First-principles data

We ran a calculation of effective masses (r2SCAN on HSE06's structure, without spin-orbit coupling) on AlInTeO6 [R3, no. 146] and found that its effective hole mass mh* along the direction of smallest mass is 3.09 mₑ, its largest principal effective mass of holes is 10.04 mₑ, its VB1–VB2 splitting at the VBM is 0.29 eV, its smallest r²SCAN direct gap between the first and second conduction bands near the band edge is 4.43 eV and its smallest energy separation to the next band among states near the valence band maximum is 0.02 eV.
We ran a calculation of effective masses (r2SCAN on HSE06's structure, without spin-orbit coupling) on Al2Cs2As2O7 [P-3m1, no. 164] and found that its effective hole mass mh* along the direction of smallest mass is 5.73 mₑ, its VB1–VB2 splitting at the VBM is 0.04 eV, its closest approach in energy of the next band to the lowest conduction band in the vicinity of the CBM is 0.84 eV and its smallest energy separation to the next band among states near the valence band maximum is 0.00 eV.
When SrPoO3 [R3c, no. 161] is calculated with a calculation of effective masses (r2SCAN on HSE06's structure, without spin-orbit coupling), the effective hole mass mh* along the direction of smallest mass is 0.34 mₑ, the largest principal effective mass of holes is 0.39 mₑ, the VB1–VB2 splitting at the VBM is 2.11 eV, the closest approach in energy of the next band to the lowest conduction band in the vicinity of the CBM is 0.00 eV and the smallest energy separation to the next band among states near the valence band maximum is 1.97 eV.
We ran a calculation of effective masses (r2SCAN on HSE06+D3's structure, without spin-orbit coupling) on CuTe2I [P1, no. 1] and found that its effective hole mass mh* along the direction of smallest mass is 0.49 mₑ, its largest principal effective mass of holes is 9.37 mₑ, its VB1–VB2 splitting at the VBM is 0.15 eV, its closest approach in energy of the next band to the lowest conduction band in the vicinity of the CBM is 0.36 eV and its smallest energy separation to the next band among states near the valence band maximum is 0.06 eV.
We ran a calculation of effective masses (r2SCAN on LDA's structure, without spin-orbit coupling) on CaGeN2 [Pna21] and found that its effective hole mass mh* along the direction of smallest mass is 2.42 mₑ, its largest principal effective mass of holes is 3.70 mₑ, its hole density-of-states effective mass is 6.38 mₑ, its VB1–VB2 splitting at the VBM is 0.00 eV and its smallest energy separation to the next band among states near the valence band maximum is 0.00 eV.
When Mg2GeO4 [Fd-3m] is calculated with a calculation of effective masses (r2SCAN on HSE06's structure, without spin-orbit coupling), the effective hole mass mh* along the direction of smallest mass is 2.55 mₑ, the largest principal effective mass of holes is 2.55 mₑ, the VB1–VB2 splitting at the VBM is 0.00 eV, the closest approach in energy of the next band to the lowest conduction band in the vicinity of the CBM is 1.47 eV, the smallest energy separation to the next band among states near the valence band maximum is 0.00 eV and the energy separation between the CBM and the opposite-spin conduction band edge is 0.00 eV.
We ran a calculation of effective masses (r2SCAN on HSE06's structure, without spin-orbit coupling) on Al2Tl2Sb2O7 [P-3m1, no. 164] and found that its effective hole mass mh* along the direction of smallest mass is 3.57 mₑ, its largest principal effective mass of holes is 8.02 mₑ, its VB1–VB2 splitting at the VBM is 0.52 eV, its closest approach in energy of the next band to the lowest conduction band in the vicinity of the CBM is 0.84 eV and its smallest energy separation to the next band among states near the valence band maximum is 0.09 eV.
When NbO2Br [P21/m] is calculated with a calculation of effective masses (r2SCAN on HSE06+D3's structure, without spin-orbit coupling), the effective hole mass mh* along the direction of smallest mass is 0.98 mₑ, the largest principal effective mass of holes is 5.85 mₑ, the VB1–VB2 splitting at the VBM is 0.40 eV, the closest approach in energy of the next band to the lowest conduction band in the vicinity of the CBM is 0.07 eV and the smallest energy separation to the next band among states near the valence band maximum is 0.07 eV.
We ran a calculation of effective masses (r2SCAN on HSE06's structure, without spin-orbit coupling) on Ga2ZnGeN4 [I-42m, no. 121] and found that its effective hole mass mh* along the direction of smallest mass is 0.85 mₑ, its largest principal effective mass of holes is 1.02 mₑ, its VB1–VB2 splitting at the VBM is 0.08 eV, its closest approach in energy of the next band to the lowest conduction band in the vicinity of the CBM is 1.55 eV and its smallest energy separation to the next band among states near the valence band maximum is 0.00 eV.
When WCdBa2O6 [C2/m, no. 12] is calculated with a calculation of effective masses (r2SCAN on HSE06's structure, without spin-orbit coupling), the effective hole mass mh* along the direction of smallest mass is 0.91 mₑ, the largest principal effective mass of holes is 1.08 mₑ, the VB1–VB2 splitting at the VBM is 0.30 eV, the closest approach in energy of the next band to the lowest conduction band in the vicinity of the CBM is 0.39 eV and the smallest energy separation to the next band among states near the valence band maximum is 0.00 eV.
When Mg2LuSbO6 [R3, no. 146] is calculated with a calculation of effective masses (r2SCAN on HSE06's structure, without spin-orbit coupling), the effective hole mass mh* along the direction of smallest mass is 4.81 mₑ, the largest principal effective mass of holes is 5.12 mₑ, the VB1–VB2 splitting at the VBM is 0.17 eV, the closest approach in energy of the next band to the lowest conduction band in the vicinity of the CBM is 3.18 eV, the smallest energy separation to the next band among states near the valence band maximum is 0.03 eV and the energy separation between the CBM and the opposite-spin conduction band edge is 0.00 eV.
We ran r2SCAN+D4 on Ge2Te3I4 [R-3m, no. 166] and found that its effective hole mass mh* along the direction of smallest mass is 0.59 mₑ, its VB1–VB2 splitting at the VBM is 0.61 eV and its average in-plane electron effective mass is 0.16 mₑ.
We ran a calculation of effective masses (r2SCAN on HSE06's structure, without spin-orbit coupling) on Cd2K2O3 [P21/c, no. 14] and found that its effective hole mass mh* along the direction of smallest mass is 1.21 mₑ, its largest principal effective mass of holes is 3.64 mₑ, its VB1–VB2 splitting at the VBM is 0.03 eV, its closest approach in energy of the next band to the lowest conduction band in the vicinity of the CBM is 3.67 eV, its smallest energy separation to the next band among states near the valence band maximum is 0.00 eV and its energy separation between the CBM and the opposite-spin conduction band edge is 0.00 eV.
We ran a calculation of effective masses (r2SCAN on HSE06's structure, without spin-orbit coupling) on GaSbO4 [I41md] and found that its effective hole mass mh* along the direction of smallest mass is 1.39 mₑ, its largest principal effective mass of holes is 2.08 mₑ, its VB1–VB2 splitting at the VBM is 0.63 eV, its closest approach in energy of the next band to the lowest conduction band in the vicinity of the CBM is 3.26 eV and its smallest energy separation to the next band among states near the valence band maximum is 0.53 eV.
We ran a calculation of effective masses (r2SCAN on HSE06's structure, without spin-orbit coupling) on ScZn2NaO4 [R-3m, no. 166] and found that its effective hole mass mh* along the direction of smallest mass is 1.30 mₑ, its largest principal effective mass of holes is 10.16 mₑ, its VB1–VB2 splitting at the VBM is 0.00 eV, its closest approach in energy of the next band to the lowest conduction band in the vicinity of the CBM is 1.25 eV and its smallest energy separation to the next band among states near the valence band maximum is 0.00 eV.
When Sc2Se2BrCl [Pmm2, no. 25] is calculated with a calculation of effective masses (r2SCAN on HSE06+D3's structure, without spin-orbit coupling), the effective hole mass mh* along the direction of smallest mass is 0.28 mₑ, the VB1–VB2 splitting at the VBM is 0.51 eV, the closest approach in energy of the next band to the lowest conduction band in the vicinity of the CBM is 0.02 eV, the smallest energy separation to the next band among states near the valence band maximum is 0.33 eV and the average effective mass of the heavier carrier (r2SCAN) is 1.37 mₑ.
We ran a calculation of effective masses (r2SCAN on HSE06's structure, without spin-orbit coupling) on NaNbSe2 [P63/mmc] and found that its effective hole mass mh* along the direction of smallest mass is 0.51 mₑ, its largest principal effective mass of holes is 0.93 mₑ, its VB1–VB2 splitting at the VBM is 0.90 eV, its closest approach in energy of the next band to the lowest conduction band in the vicinity of the CBM is 0.59 eV, its smallest energy separation to the next band among states near the valence band maximum is 0.57 eV and its average effective mass of the heavier carrier (r2SCAN) is 0.73 mₑ.
We ran a calculation of effective masses (r2SCAN on HSE06's structure, without spin-orbit coupling) on smithsonite (ZnCO3) [R-3c] and found that its effective hole mass mh* along the direction of smallest mass is 1.47 mₑ, its largest principal effective mass of holes is 3.74 mₑ, its VB1–VB2 splitting at the VBM is 0.93 eV, its smallest r²SCAN direct gap between the first and second conduction bands near the band edge is 0.18 eV, its smallest energy separation to the next band among states near the valence band maximum is 0.32 eV and its energy separation between the CBM and the opposite-spin conduction band edge is 0.00 eV.
We ran a calculation of effective masses (r2SCAN on HSE06+D3's structure, without spin-orbit coupling) on WMo2Te6 [P-6m2] and found that its effective hole mass mh* along the direction of smallest mass is 0.51 mₑ, its VB1–VB2 splitting at the VBM is 0.13 eV, its closest approach in energy of the next band to the lowest conduction band in the vicinity of the CBM is 0.09 eV and its smallest energy separation to the next band among states near the valence band maximum is 0.09 eV.
When LiAlAs2O7 [C2] is calculated with a calculation of effective masses (r2SCAN on HSE06's structure, without spin-orbit coupling), the effective hole mass mh* along the direction of smallest mass is 1.72 mₑ, the largest principal effective mass of holes is 6.75 mₑ, the VB1–VB2 splitting at the VBM is 0.44 eV, the smallest r²SCAN direct gap between the first and second conduction bands near the band edge is 2.91 eV and the smallest energy separation to the next band among states near the valence band maximum is 0.18 eV.
When strontium tellurate [P2/c, no. 13] is calculated with a calculation of effective masses (r2SCAN on HSE06's structure, without spin-orbit coupling), the effective hole mass mh* along the direction of smallest mass is 1.43 mₑ, the largest principal effective mass of holes is 9.57 mₑ, the VB1–VB2 splitting at the VBM is 0.17 eV, the closest approach in energy of the next band to the lowest conduction band in the vicinity of the CBM is 1.98 eV and the smallest energy separation to the next band among states near the valence band maximum is 0.01 eV.
We ran a calculation of effective masses (r2SCAN on HSE06+D3's structure, without spin-orbit coupling) on Mg2P2Se6 [R-3, no. 148] and found that its effective hole mass mh* along the direction of smallest mass is 0.65 mₑ, its VB1–VB2 splitting at the VBM is 0.45 eV, its closest approach in energy of the next band to the lowest conduction band in the vicinity of the CBM is 0.20 eV, its smallest energy separation to the next band among states near the valence band maximum is 0.25 eV, its energy separation between the CBM and the opposite-spin conduction band edge is 0.00 eV and its splitting between the spin-up and spin-down valence band maxima is 0.00 eV.
When MgNaSb [P4/nmm, no. 129] is calculated with a calculation of effective masses (r2SCAN on HSE06's structure, without spin-orbit coupling), the effective hole mass mh* along the direction of smallest mass is 0.36 mₑ, the largest principal effective mass of holes is 1.80 mₑ, the VB1–VB2 splitting at the VBM is 0.36 eV, the closest approach in energy of the next band to the lowest conduction band in the vicinity of the CBM is 0.00 eV, the smallest energy separation to the next band among states near the valence band maximum is 0.00 eV and the average effective mass of the heavier carrier (r2SCAN) is 0.49 mₑ.
When WMoSe2S2 [P-6m2] is calculated with r2SCAN+D4, the effective hole mass mh* along the direction of smallest mass is 0.68 mₑ, the largest principal effective mass of holes is 1.31 mₑ, the VB1–VB2 splitting at the VBM is 1.07 eV and the average in-plane electron effective mass is 0.42 mₑ.
When Cu2CaO2 [I41/amd, no. 141] is calculated with a calculation of effective masses (r2SCAN on HSE06's structure, without spin-orbit coupling), the effective hole mass mh* along the direction of smallest mass is 1.34 mₑ, the largest principal effective mass of holes is 4.52 mₑ, the VB1–VB2 splitting at the VBM is 0.00 eV, the closest approach in energy of the next band to the lowest conduction band in the vicinity of the CBM is 0.23 eV and the smallest energy separation to the next band among states near the valence band maximum is 0.00 eV.
When enargite-type copper thiophosphate is calculated with a calculation of effective masses (r2SCAN on HSE06's structure, without spin-orbit coupling), the effective hole mass mh* along the direction of smallest mass is 0.78 mₑ, the largest principal effective mass of holes is 1.54 mₑ, the VB1–VB2 splitting at the VBM is 0.42 eV, the closest approach in energy of the next band to the lowest conduction band in the vicinity of the CBM is 0.00 eV, the smallest energy separation to the next band among states near the valence band maximum is 0.00 eV and the average effective mass of the heavier carrier (r2SCAN) is 1.10 mₑ.
When cubic cadmium peroxide [Pa-3, no. 205] is calculated with a calculation of effective masses (r2SCAN on HSE06's structure, without spin-orbit coupling), the effective hole mass mh* along the direction of smallest mass is 1.24 mₑ, the largest principal effective mass of holes is 1.24 mₑ, the VB1–VB2 splitting at the VBM is 0.00 eV, the closest approach in energy of the next band to the lowest conduction band in the vicinity of the CBM is 1.42 eV and the smallest energy separation to the next band among states near the valence band maximum is 0.00 eV.
When Tl2O [P-3m1] is calculated with a calculation of effective masses (r2SCAN on HSE06+D3's structure, without spin-orbit coupling), the effective hole mass mh* along the direction of smallest mass is 0.21 mₑ, the largest principal effective mass of holes is 0.24 mₑ, the VB1–VB2 splitting at the VBM is 2.19 eV, the closest approach in energy of the next band to the lowest conduction band in the vicinity of the CBM is 2.82 eV, the smallest energy separation to the next band among states near the valence band maximum is 2.01 eV and the average effective mass of the heavier carrier (r2SCAN) is 0.23 mₑ.
When zinc aluminate spinel is calculated with a calculation of effective masses (r2SCAN on HSE06's structure, without spin-orbit coupling), the effective hole mass mh* along the direction of smallest mass is 1.84 mₑ, the largest principal effective mass of holes is 1.84 mₑ, the VB1–VB2 splitting at the VBM is 0.00 eV, the closest approach in energy of the next band to the lowest conduction band in the vicinity of the CBM is 3.28 eV and the smallest energy separation to the next band among states near the valence band maximum is 0.00 eV.
We ran a calculation of effective masses (r2SCAN on HSE06's structure, without spin-orbit coupling) on Hf2N2S [P-3m1] and found that its effective hole mass mh* along the direction of smallest mass is 0.35 mₑ, its largest principal effective mass of holes is 0.59 mₑ, its VB1–VB2 splitting at the VBM is 0.99 eV, its closest approach in energy of the next band to the lowest conduction band in the vicinity of the CBM is 2.07 eV, its smallest energy separation to the next band among states near the valence band maximum is 0.88 eV and its average effective mass of the heavier carrier (r2SCAN) is 0.48 mₑ.
When ZnMg2O3 [I4/mmm, no. 139] is calculated with a calculation of effective masses (r2SCAN on HSE06's structure, without spin-orbit coupling), the effective hole mass mh* along the direction of smallest mass is 0.59 mₑ, the VB1–VB2 splitting at the VBM is 0.66 eV, the closest approach in energy of the next band to the lowest conduction band in the vicinity of the CBM is 4.46 eV and the smallest energy separation to the next band among states near the valence band maximum is 0.46 eV.
We ran a calculation of effective masses (r2SCAN on HSE06's structure, without spin-orbit coupling) on HfPb2BaO6 [R3, no. 146] and found that its effective hole mass mh* along the direction of smallest mass is 1.83 mₑ, its largest principal effective mass of holes is 6.33 mₑ, its VB1–VB2 splitting at the VBM is 0.59 eV, its smallest r²SCAN direct gap between the first and second conduction bands near the band edge is 2.02 eV and its smallest energy separation to the next band among states near the valence band maximum is 0.25 eV.